First-principles data

| Crystal | Space group | System | Method | Remark | ΔEf [eV atom⁻¹] |
|---|---|---|---|---|---|
| In2AgCuCl8 | P-4 | - | SevenNet-l3i5 (machine-learned potential) | doubtful: it relaxed to a cell whose proportions differ from the given one's by over 8% | -0.90 |
| Sn3SiO8 | Cmmm, #65 | Pmmm order with 50% unlike pairs | DFT-PBE | - | -1.81 |
| CdCu3S4 | P3m1, #156 | - | SevenNet-0 (machine-learned potential) | - | -0.23 |
| Ba2InSbS5 | Cmc21 | - | DFT-PBEsol | - | -1.27 |